DFT results

* NiCo2S4 (Fd-3m): DFT (PBEsol) formation energy -0.60 eV/atom
* GaAlNP (P3m1): DFT (PBE) a 3.546 Å, c lattice constant 5.852 Å, volumetric mass density 3.692 g/cm^3, mean distance to the closest neighbouring atom 2.050 Å